Relaxed structures from a DFT study of interstitial O near the interface of SiO2 on the polar faces of GaN

They can include metastable forms and reference structures, such as a clean host or a free molecule. Learned potentials proposed many of the starting structures, and made any amorphous part.

A periodic cell (Ga79H6N75O74Si33, net moment 2 μB), relaxed in r2SCAN:
267
Lattice="11.4786 0 0 -0.4415 11.4701 0 0.483 -0.349 25.1699" pbc="T T T"
N 2.303 8.866 0.428
N 8.459 7.22 0.511
N 4.598 11.133 0.597
N 9.381 4.199 0.696
N 6.252 4.898 0.74
N 3.226 5.752 0.71
N 0.117 6.496 0.711
N 5.414 8.03 0.68
N 1.889 0.478 0.844
N 1.012 3.486 0.843
N 10.709 9.579 0.821
N 7.722 10.372 0.839
N 10.315 1.205 0.902
N 7.2 1.941 0.892
N 4.116 2.74 0.961
Ga 10.254 7.751 1.249
Ga 4.075 9.366 1.207
Ga 3.721 0.9 1.341
Ga 8.016 5.448 1.266
Ga 1.881 7.079 1.254
Ga 7.2 8.567 1.324
Ga 1.029 10.105 1.311
Ga 6.761 0.131 1.383
Ga 8.978 2.447 1.434
Ga 2.767 4.014 1.426
Ga 11.123 4.755 1.356
Ga 5.002 6.221 1.365
Ga 0.565 1.721 1.494
Ga 5.886 3.203 1.521
Ga 9.455 10.905 1.489
N 1.902 7.059 3.238
N 10.252 7.789 3.239
N 4.098 9.331 3.209
N 6.76 0.136 3.345
N 3.685 0.904 3.322
N 11.148 4.736 3.315
N 8.064 5.507 3.257
N 4.995 6.271 3.308
N 7.195 8.553 3.279
N 1.023 10.082 3.275
N 0.586 1.693 3.415
N 8.955 2.45 3.386
N 5.879 3.203 3.435
N 2.773 3.992 3.359
N 9.419 10.86 3.412
Ga 3.223 5.786 3.937
Ga 0.123 6.537 3.893
Ga 8.509 7.273 3.936
Ga 5.419 8.065 3.919
Ga 2.356 8.828 3.915
Ga 10.74 9.554 3.94
Ga 1.917 0.391 3.953
Ga 10.29 1.182 4.02
Ga 7.199 1.913 4.018
Ga 4.093 2.694 3.989
Ga 1.006 3.49 3.987
Ga 9.378 4.249 3.966
Ga 6.321 5.009 3.981
Ga 7.641 10.33 3.978
Ga 4.551 11.091 3.95
N 1.903 0.389 5.906
N 4.095 2.704 5.935
N 1.009 3.478 5.918
N 9.376 4.243 5.921
N 6.314 5.009 5.931
N 3.243 5.775 5.884
N 0.133 6.534 5.865
N 8.508 7.281 5.901
N 5.436 8.064 5.894
N 2.365 8.833 5.876
N 10.741 9.566 5.893
N 7.646 10.335 5.939
N 4.559 11.097 5.912
N 10.292 1.17 5.963
N 7.19 1.922 5.96
Ga 3.668 0.904 6.531
Ga 0.597 1.686 6.548
Ga 2.77 4.003 6.54
Ga 11.154 4.744 6.522
Ga 1.915 7.045 6.489
Ga 10.274 7.798 6.531
Ga 1.02 10.077 6.541
Ga 6.759 0.135 6.585
Ga 8.958 2.449 6.566
Ga 5.87 3.222 6.565
Ga 8.064 5.512 6.599
Ga 4.997 6.285 6.568
Ga 7.197 8.556 6.577
Ga 4.122 9.325 6.574
Ga 9.424 10.838 6.567
N 1.942 7.04 8.417
N 6.763 0.138 8.544
N 3.663 0.911 8.469
N 0.62 1.686 8.493
N 8.959 2.433 8.505
N 5.866 3.224 8.514
N 2.756 4.017 8.475
N 11.149 4.724 8.462
N 5.016 6.285 8.532
N 10.266 7.794 8.482
N 7.212 8.562 8.544
N 1.018 10.061 8.501
N 9.45 10.832 8.525
N 8.05 5.5 8.567
N 4.14 9.33 8.551
Ga 0.171 6.526 8.995
Ga 1.919 0.379 9.122
Ga 10.328 1.176 9.109
Ga 4.066 2.718 9.083
Ga 9.394 4.211 9.149
Ga 2.349 8.792 9.128
Ga 7.188 1.941 9.158
Ga 1.01 3.482 9.154
Ga 3.24 5.778 9.161
Ga 8.521 7.281 9.208
Ga 5.471 8.041 9.223
Ga 10.754 9.537 9.207
Ga 7.682 10.349 9.192
Ga 4.534 11.153 9.168
Ga 6.277 4.983 9.25
N 0.241 6.528 10.861
N 10.371 1.196 11.018
N 4.001 2.751 10.96
N 1.888 0.238 11.056
N 7.17 1.95 11.101
N 0.962 3.493 11.126
N 9.384 4.186 11.093
N 3.27 5.782 11.074
N 2.391 8.765 11.071
N 7.74 10.381 11.132
N 8.509 7.259 11.187
N 5.491 8.075 11.244
N 10.775 9.445 11.216
N 4.487 11.198 11.15
N 6.23 4.955 11.261
Ga 4.122 9.376 11.504
Ga 11.14 4.844 11.596
Ga 6.773 0.17 11.743
Ga 0.657 1.641 11.728
Ga 8.972 2.39 11.734
Ga 5.737 3.111 11.74
Ga 10.35 7.582 11.679
Ga 9.542 10.883 11.744
Ga 2.748 4.016 11.793
Ga 8.029 5.441 11.787
Ga 1.913 6.992 11.78
Ga 3.643 1.101 11.908
Ga 7.277 8.632 11.915
Ga 1.067 9.993 11.879
Ga 4.927 6.286 11.976
O 2.092 1.458 12.983
O 10.653 6.029 13.061
O 4.996 2.077 13.216
H 2.776 4.097 13.314
H 1.738 6.859 13.289
O 10.716 -0.043 13.356
O 6.122 11.182 13.447
O 8.892 1.874 13.465
O 8.207 5.286 13.572
O 1.459 9.666 13.608
O 7.444 8.918 13.714
O 4.789 6.388 13.798
Si 9.72 0.795 14.348
Si 9.635 5.546 14.255
Si 6.987 10.29 14.471
Si 5 2.424 14.821
O 6.093 3.637 14.909
O 10.164 4.194 14.941
Si 2.335 9.475 14.933
O 3.15 8.073 14.957
O 3.452 10.662 14.968
O 8.28 11.151 14.991
Si 3.922 6.662 15.141
O 3.547 2.916 15.325
O 2.808 5.472 15.337
O 9.654 6.783 15.301
O 10.57 1.615 15.463
O 5.441 1.162 15.726
O 0.995 3.446 15.687
O 5.954 10.113 15.72
Si 10.904 3.137 15.922
Si 2.501 3.992 15.929
Si 4.659 11.059 15.981
O 7.39 5.819 16.055
Si 6.8 4.295 16.204
O 1.447 9.554 16.268
Si 8.538 6.923 16.452
O 4.792 6.749 16.55
O 8.175 8.496 16.647
O 7.922 3.265 16.726
O 10.442 9.91 16.884
O 5.645 4.415 17.341
O 10.368 3.302 17.465
O 2.64 4.078 17.518
Si 0.445 9.612 17.505
Si 8.962 9.644 17.498
O 4.167 10.831 17.503
O 8.013 10.934 17.717
Si 5.276 5.909 17.876
O 9.13 6.468 17.888
Si 8.845 3.17 18.063
O 0.481 8.192 18.31
O 0.896 10.812 18.52
O 6.61 6.405 18.708
O 8.581 1.791 18.851
Si 2.73 4.859 18.911
O 4.06 5.795 18.931
Si 4.83 -0.149 19.028
Si 7.963 0.307 19.023
O 9.316 9.172 19.018
O 8.391 4.344 19.099
O 1.444 5.814 19.149
Si 8.149 5.952 19.075
O 6.371 0.311 19.171
O 3.942 1.186 19.28
Si 0.978 7.304 19.575
O 2.838 3.669 19.983
O 3.987 10.075 20.012
Si 1.157 -0.143 20.055
O 2.265 8.037 20.222
O 1.609 1.392 20.313
Si 3.08 2.111 20.303
Si 9.392 10.09 20.359
O 8.098 11.054 20.366
O 10.649 11.102 20.45
O 8.605 6.601 20.476
O 11.237 7.122 20.651
Si 2.839 9.376 20.93
O 1.623 10.437 21.05
Si 9.778 7.357 21.301
O 9.483 8.942 21.481
O 3.934 2.2 21.673
O 5.349 0.05 22.322
O 3.234 8.937 22.453
Si 4.828 1.487 22.796
O 9.677 6.757 22.832
O 5.731 8.971 23.398
O 4.925 4.481 23.497
O 11.071 4.587 23.536
O 1.117 7.657 23.505
O 6.047 2.248 23.56
O 9.777 2.232 23.615
O 8.369 4.421 23.626
O 2.331 5.055 23.555
O 6.98 6.57 23.648
O 1.124 1.201 23.727
O 7.794 -0.238 23.795
O 4.282 6.921 23.792
O 8.321 8.642 23.829
Si 2.287 8.71 23.769
Ga 5.605 10.713 23.766
O 9.918 10.658 23.82
Ga 0.761 5.906 23.916
Si 8.535 7.057 23.939
O 1.641 10.21 23.87
O 3.705 1.038 23.95
Si 9.795 3.772 24.04
Ga 6.609 4.013 23.957
Ga 10.859 0.9 24.096
Si 3.782 5.394 24.081
Si 5.742 7.569 24.077
Si 8.45 10.178 24.237
Si 2.314 0.288 24.253
H 7.656 1.559 25.035
H 1.502 3.083 24.989
H 11.137 9.35 24.974
H 4.683 2.415 25.115

A periodic cell (Ga79H6N75O74Si33, charge +2), relaxed in r2SCAN:
267
Lattice="11.4786 0 0 -0.4415 11.4701 0 0.483 -0.349 25.1699" pbc="T T T"
N 2.306 8.849 0.434
N 8.464 7.204 0.513
N 4.594 11.119 0.602
N 9.386 4.187 0.703
N 6.253 4.887 0.746
N 3.225 5.738 0.719
N 0.122 6.485 0.722
N 5.414 8.015 0.684
N 1.893 0.469 0.842
N 1.012 3.474 0.85
N 10.714 9.567 0.826
N 7.722 10.358 0.846
N 10.316 1.192 0.905
N 7.199 1.93 0.895
N 4.112 2.728 0.967
Ga 10.257 7.739 1.249
Ga 4.075 9.351 1.208
Ga 3.721 0.889 1.345
Ga 8.018 5.435 1.263
Ga 1.884 7.066 1.263
Ga 7.201 8.551 1.317
Ga 1.034 10.095 1.307
Ga 6.759 0.118 1.377
Ga 8.979 2.435 1.43
Ga 2.765 4.001 1.434
Ga 11.125 4.743 1.36
Ga 5 6.207 1.367
Ga 0.566 1.708 1.492
Ga 5.883 3.191 1.518
Ga 9.457 10.893 1.487
N 10.253 7.776 3.248
N 4.09 9.32 3.221
N 6.752 0.124 3.344
N 3.678 0.895 3.332
N 11.148 4.726 3.325
N 8.06 5.497 3.259
N 4.985 6.257 3.317
N 1.899 7.048 3.258
N 7.19 8.537 3.278
N 1.023 10.072 3.281
N 0.583 1.68 3.42
N 8.951 2.44 3.389
N 5.869 3.194 3.438
N 2.767 3.981 3.375
N 9.418 10.847 3.416
Ga 3.215 5.772 3.945
Ga 0.121 6.523 3.897
Ga 8.506 7.262 3.924
Ga 5.414 8.052 3.908
Ga 2.348 8.817 3.922
Ga 10.741 9.542 3.932
Ga 4.544 11.083 3.945
Ga 1.912 0.38 3.952
Ga 10.287 1.171 4.011
Ga 7.191 1.903 4
Ga 4.086 2.682 3.991
Ga 1 3.475 3.99
Ga 9.376 4.241 3.954
Ga 6.317 4.998 3.969
Ga 7.635 10.317 3.957
N 1.894 0.381 5.92
N 7.174 1.916 5.947
N 0.998 3.458 5.933
N 9.373 4.242 5.916
N 6.307 5.001 5.929
N 3.226 5.757 5.911
N 0.129 6.517 5.893
N 8.504 7.272 5.9
N 5.425 8.049 5.896
N 2.349 8.822 5.908
N 10.743 9.552 5.899
N 7.633 10.32 5.925
N 4.546 11.092 5.922
N 10.283 1.16 5.968
N 4.081 2.692 5.954
Ga 3.653 0.894 6.537
Ga 8.94 2.449 6.525
Ga 5.861 3.216 6.546
Ga 2.752 3.979 6.546
Ga 11.147 4.721 6.521
Ga 4.989 6.27 6.549
Ga 1.905 7.031 6.501
Ga 10.266 7.786 6.517
Ga 4.119 9.316 6.549
Ga 1.006 10.082 6.547
Ga 9.411 10.818 6.529
Ga 6.757 0.129 6.552
Ga 0.587 1.668 6.55
Ga 8.057 5.504 6.577
Ga 7.189 8.544 6.551
N 6.767 0.136 8.523
N 3.647 0.903 8.506
N 0.595 1.659 8.521
N 8.925 2.45 8.463
N 5.852 3.232 8.511
N 2.721 3.981 8.511
N 11.143 4.698 8.487
N 4.994 6.27 8.538
N 1.928 7.032 8.476
N 10.257 7.783 8.491
N 7.196 8.547 8.532
N 4.135 9.325 8.55
N 1 10.091 8.549
N 9.431 10.801 8.494
N 8.04 5.5 8.558
Ga 10.259 1.163 9.015
Ga 0.129 6.499 8.966
Ga 7.173 1.943 9.114
Ga 4.069 2.712 9.076
Ga 9.371 4.206 9.129
Ga 3.243 5.726 9.124
Ga 2.345 8.829 9.068
Ga 7.669 10.332 9.146
Ga 4.55 11.148 9.117
Ga 1.913 0.403 9.18
Ga 0.973 3.435 9.183
Ga 6.279 4.99 9.219
Ga 8.504 7.273 9.185
Ga 5.461 8.03 9.185
Ga 10.729 9.529 9.183
N 10.159 1.171 10.897
N 0.196 6.493 10.882
N 4.045 2.769 10.964
N 7.118 1.955 11.073
N 9.356 4.202 11.085
N 3.237 5.718 11.127
N 2.381 8.801 11.079
N 7.734 10.339 11.104
N 4.549 11.16 11.107
N 1.635 0.23 11.207
N 0.898 3.385 11.229
N 8.495 7.247 11.174
N 5.473 8.058 11.22
N 6.222 5.014 11.284
Ga 1.924 6.998 11.341
N 10.728 9.417 11.254
Ga 4.147 9.367 11.479
Ga 11.105 4.791 11.638
Ga 6.84 0.145 11.689
Ga 8.896 2.411 11.674
Ga 5.784 3.191 11.695
Ga 10.302 7.565 11.693
Ga 9.513 10.886 11.669
Ga 0.331 1.562 11.758
Ga 2.717 3.906 11.816
Ga 8.034 5.452 11.79
Ga 4.048 1.136 11.938
Ga 7.271 8.604 11.876
Ga 0.998 9.915 11.906
Ga 4.912 6.316 11.953
O 2.321 0.834 12.442
O 10.695 6.035 13.1
O 10.923 0.306 13.194
O 5.06 2.128 13.244
H 2.777 3.95 13.338
O 8.906 1.984 13.443
O 6.161 11.218 13.418
O 8.224 5.312 13.582
O 1.477 9.455 13.622
O 7.424 8.886 13.675
O 4.555 6.713 13.769
Si 9.783 0.912 14.264
Si 9.642 5.57 14.283
Si 7.063 10.3 14.389
O 8.458 11.1 14.743
Si 5.019 2.417 14.861
O 3.597 10.438 14.923
O 6.052 3.671 14.975
O 10.184 4.238 14.998
Si 2.258 9.56 14.991
Si 3.911 6.556 15.215
O 2.827 5.363 15.303
O 9.647 6.815 15.32
O 3.533 2.822 15.353
O 2.776 7.907 15.418
O 10.542 1.647 15.486
O 5.439 1.112 15.696
O 0.993 3.401 15.734
O 6.097 10.153 15.702
Si 10.887 3.156 15.974
Si 2.501 3.9 15.973
Si 4.751 11.002 15.977
O 7.386 5.825 16.082
H 2.232 7.686 16.197
Si 6.815 4.3 16.262
O 1.412 9.825 16.299
Si 8.539 6.932 16.486
O 4.78 6.696 16.578
O 7.938 3.259 16.744
O 8.162 8.498 16.696
O 10.411 9.919 16.844
O 5.668 4.402 17.409
O 10.37 3.31 17.515
O 2.682 4.092 17.535
Si 0.382 9.694 17.545
Si 8.951 9.664 17.521
O 4.191 10.785 17.471
O 7.998 10.954 17.702
O 9.138 6.463 17.91
Si 5.291 5.884 17.953
Si 8.841 3.17 18.104
O 0.568 8.199 18.189
O 0.777 10.851 18.599
O 6.617 6.426 18.734
O 8.573 1.79 18.873
Si 2.721 4.861 18.947
Si 4.806 -0.145 19.009
Si 7.937 0.312 19.024
O 4.052 5.804 18.97
O 9.395 9.247 19.029
O 6.342 0.334 19.133
O 8.37 4.349 19.12
O 1.437 5.837 19.105
Si 8.158 5.958 19.108
O 3.889 1.18 19.222
Si 0.975 7.334 19.534
O 2.814 3.665 19.997
O 3.959 10.09 19.992
Si 1.114 -0.114 20.154
O 2.259 8.063 20.173
Si 3.087 2.104 20.311
O 1.611 1.405 20.38
Si 9.379 10.128 20.407
O 8.052 11.043 20.358
O 8.605 6.617 20.493
O 11.213 7.194 20.578
O 10.609 11.162 20.576
Si 2.831 9.379 20.934
O 1.603 10.424 21.076
Si 9.778 7.38 21.313
O 9.451 8.956 21.496
O 4.006 2.192 21.628
O 5.342 0.029 22.331
O 3.235 8.9 22.433
Si 4.849 1.479 22.797
O 9.697 6.763 22.83
O 5.724 8.953 23.399
O 4.926 4.459 23.508
O 11.075 4.582 23.539
O 1.125 7.643 23.502
O 6.07 2.235 23.558
O 9.775 2.224 23.62
O 8.38 4.43 23.636
O 2.333 5.036 23.558
O 6.982 6.555 23.646
O 1.119 1.175 23.719
O 7.794 -0.258 23.797
O 4.281 6.904 23.797
O 8.319 8.622 23.839
Si 2.301 8.689 23.77
O 9.917 10.64 23.825
Ga 5.607 10.694 23.773
O 3.696 1.065 23.931
Ga 0.77 5.893 23.929
Si 8.54 7.035 23.94
O 1.682 10.199 23.866
Si 9.802 3.764 24.045
Ga 6.617 4.005 23.959
Ga 10.855 0.886 24.097
Si 3.783 5.375 24.088
Si 5.743 7.552 24.079
Si 2.323 0.283 24.249
Si 8.45 10.159 24.243
H 7.653 1.551 25.038
H 1.506 3.076 24.995
H 11.138 9.337 24.978
H 4.668 2.405 25.121

A periodic cell (Ga79H6N75O74Si33, charge +1, net moment 1 μB), relaxed in r2SCAN:
267
Lattice="11.4786 0 0 -0.4415 11.4701 0 0.483 -0.349 25.1699" pbc="T T T"
N 2.279 8.867 0.45
N 8.44 7.224 0.516
N 4.573 11.128 0.606
N 9.358 4.203 0.711
N 3.199 5.754 0.727
N 0.095 6.5 0.725
N 5.39 8.028 0.696
N 6.226 4.902 0.754
N 10.689 9.582 0.835
N 7.701 10.366 0.841
N 1.867 0.48 0.857
N 10.293 1.207 0.915
N 7.173 1.944 0.901
N 0.988 3.491 0.858
N 4.086 2.744 0.972
Ga 4.051 9.365 1.221
Ga 3.7 0.902 1.345
Ga 7.991 5.454 1.27
Ga 1.857 7.081 1.271
Ga 10.231 7.755 1.257
Ga 7.176 8.564 1.329
Ga 1.006 10.11 1.326
Ga 6.738 0.129 1.377
Ga 8.953 2.451 1.436
Ga 2.74 4.018 1.445
Ga 11.099 4.76 1.367
Ga 4.974 6.221 1.379
Ga 0.543 1.725 1.501
Ga 5.857 3.205 1.527
Ga 9.431 10.906 1.493
N 4.065 9.336 3.23
N 6.726 0.141 3.344
N 3.658 0.912 3.334
N 11.123 4.747 3.33
N 8.033 5.519 3.267
N 4.958 6.276 3.325
N 1.872 7.066 3.261
N 10.226 7.797 3.255
N 7.163 8.555 3.288
N 0.998 10.089 3.293
N 0.561 1.701 3.425
N 8.925 2.46 3.392
N 5.844 3.213 3.444
N 2.743 4.001 3.382
N 9.392 10.864 3.422
Ga 0.095 6.545 3.908
Ga 8.482 7.283 3.939
Ga 5.386 8.069 3.925
Ga 2.324 8.832 3.936
Ga 10.717 9.561 3.948
Ga 1.892 0.4 3.958
Ga 10.263 1.193 4.013
Ga 7.164 1.919 4.005
Ga 4.061 2.7 4.002
Ga 0.976 3.498 3.999
Ga 9.35 4.262 3.961
Ga 6.289 5.018 3.982
Ga 3.189 5.795 3.958
Ga 7.607 10.337 3.964
Ga 4.52 11.099 3.957
N 1.877 0.402 5.916
N 7.147 1.934 5.947
N 0.975 3.485 5.939
N 9.348 4.267 5.92
N 6.275 5.024 5.939
N 3.199 5.789 5.917
N 0.101 6.546 5.895
N 8.48 7.301 5.915
N 5.395 8.066 5.91
N 2.325 8.837 5.911
N 10.722 9.578 5.913
N 7.603 10.344 5.926
N 4.519 11.105 5.932
N 10.26 1.187 5.963
N 4.057 2.714 5.96
Ga 0.57 1.688 6.547
Ga 8.912 2.472 6.526
Ga 11.124 4.754 6.53
Ga 1.873 7.054 6.531
Ga 10.246 7.811 6.54
Ga 9.381 10.848 6.523
Ga 6.727 0.15 6.568
Ga 3.632 0.914 6.553
Ga 5.837 3.235 6.558
Ga 2.732 4.013 6.555
Ga 8.027 5.527 6.583
Ga 4.956 6.29 6.583
Ga 7.155 8.571 6.562
Ga 4.085 9.33 6.578
Ga 1 10.105 6.557
N 6.735 0.159 8.534
N 3.63 0.924 8.514
N 0.584 1.676 8.505
N 8.894 2.475 8.457
N 5.831 3.248 8.514
N 2.708 4.029 8.504
N 11.123 4.738 8.486
N 1.88 7.054 8.491
N 10.235 7.828 8.524
N 7.154 8.583 8.538
N 1.01 10.119 8.543
N 9.392 10.848 8.478
N 8.01 5.526 8.557
N 4.958 6.285 8.568
N 4.091 9.33 8.571
Ga 10.243 1.205 9
Ga 0.107 6.526 9.038
Ga 7.148 1.965 9.14
Ga 4.04 2.747 9.067
Ga 9.352 4.231 9.117
Ga 10.727 9.619 9.136
Ga 4.522 11.149 9.136
Ga 1.895 0.425 9.214
Ga 0.965 3.462 9.154
Ga 6.251 4.998 9.247
Ga 3.188 5.779 9.198
Ga 8.455 7.305 9.161
Ga 5.424 8.046 9.217
Ga 2.302 8.819 9.152
Ga 7.642 10.365 9.164
N 10.211 1.226 10.88
N 3.991 2.789 10.957
N 9.347 4.215 11.048
N 0.097 6.54 10.97
N 7.118 1.973 11.099
N 0.91 3.419 11.14
N 2.321 8.804 11.138
N 7.713 10.388 11.117
N 4.51 11.159 11.13
N 3.173 5.785 11.165
N 8.461 7.312 11.169
N 10.783 9.603 11.178
N 1.929 0.434 11.278
N 6.229 4.981 11.28
N 5.443 8.064 11.25
Ga 10.26 7.804 11.429
Ga 4.092 9.356 11.514
Ga 11.099 4.761 11.624
Ga 6.775 0.18 11.719
Ga 3.743 1.076 11.749
Ga 0.424 1.589 11.675
Ga 8.91 2.437 11.688
Ga 5.721 3.14 11.744
Ga 1.821 7.018 11.707
Ga 9.496 10.968 11.662
Ga 2.686 3.975 11.798
Ga 8.049 5.471 11.766
Ga 7.222 8.655 11.901
Ga 1.068 10.102 11.936
Ga 4.912 6.273 11.967
O 10.985 0.319 13.153
O 4.888 2.058 13.212
H 2.639 3.893 13.32
O 11.167 5.291 13.393
O 6.664 -0.116 13.467
O 9.028 2.029 13.457
O 8.491 5.323 13.495
O 1.18 6.961 13.51
O 7.363 8.951 13.69
O 1.472 9.815 13.671
O 4.843 6.26 13.797
H 1.592 6.322 14.144
Si 9.879 0.917 14.26
Si 9.839 5.377 14.349
Si 7.085 10.381 14.416
O 3.198 8.035 14.722
O 8.533 11.112 14.719
Si 4.988 2.434 14.818
O 6.161 3.578 14.876
Si 2.412 9.465 14.918
O 3.588 10.587 14.955
Si 3.971 6.645 15.097
O 3.542 2.994 15.293
O 9.956 4.109 15.315
O 2.734 5.534 15.253
O 9.839 6.728 15.257
O 10.676 1.582 15.498
O 6.137 10.271 15.74
O 5.377 1.193 15.763
O 0.965 3.506 15.768
Si 2.486 4.044 15.92
O 7.518 5.758 15.977
Si 4.743 11.066 15.999
Si 10.909 3.077 16.093
Si 6.877 4.253 16.18
O 1.612 9.412 16.302
Si 8.684 6.856 16.395
O 4.786 6.766 16.514
O 8.328 8.437 16.593
O 7.91 3.188 16.808
O 10.587 9.831 16.863
O 5.676 4.449 17.257
O 2.733 4.19 17.475
Si 0.573 9.525 17.519
Si 9.101 9.579 17.475
O 4.208 10.758 17.489
O 10.393 3.121 17.64
O 8.187 10.904 17.683
Si 5.335 5.927 17.837
O 9.222 6.379 17.846
Si 8.829 3.097 18.152
O 0.571 8.121 18.344
O 1.027 10.746 18.502
O 6.692 6.423 18.617
O 8.533 1.732 18.939
Si 2.834 4.866 18.921
O 4.153 5.82 18.929
Si 4.891 -0.252 19.029
Si 8.037 0.201 19.011
Si 8.21 5.933 19.042
O 9.422 9.097 18.995
O 6.449 0.121 19.119
O 8.395 4.321 19.134
O 1.531 5.767 19.214
O 4.058 1.114 19.3
Si 1.033 7.247 19.634
O 2.981 3.616 19.903
Si 1.239 -0.17 20.021
O 4.03 9.987 20.016
O 1.682 1.373 20.234
Si 3.166 2.064 20.274
O 2.292 7.996 20.306
Si 9.489 10.027 20.334
O 8.169 10.948 20.348
O 8.642 6.608 20.436
O 10.722 11.07 20.377
O 11.275 7.03 20.675
Si 2.877 9.349 20.973
O 1.685 10.44 21.057
Si 9.815 7.311 21.306
O 9.595 8.908 21.476
O 3.946 2.184 21.68
O 5.341 0.037 22.328
O 3.247 8.947 22.509
Si 4.824 1.471 22.813
O 9.657 6.723 22.833
O 5.739 8.96 23.409
O 4.901 4.467 23.519
O 1.105 7.654 23.516
O 6.036 2.236 23.584
O 9.754 2.231 23.632
O 8.348 4.418 23.642
O 11.057 4.581 23.555
O 2.312 5.05 23.567
O 1.108 1.206 23.739
O 6.966 6.568 23.663
O 7.776 -0.241 23.808
O 4.268 6.913 23.808
O 8.334 8.642 23.808
Si 2.266 8.712 23.798
Ga 5.59 10.698 23.775
O 9.904 10.663 23.828
Ga 0.745 5.904 23.929
Si 8.522 7.055 23.939
O 1.607 10.207 23.885
O 3.692 1.023 23.958
Ga 6.589 4.006 23.969
Ga 10.843 0.904 24.106
Si 9.775 3.772 24.053
Si 3.761 5.388 24.097
Si 5.726 7.561 24.092
Si 8.437 10.174 24.236
Si 2.293 0.286 24.263
H 7.627 1.565 25.044
H 1.482 3.092 25.003
H 11.12 9.354 24.988
H 4.647 2.425 25.126
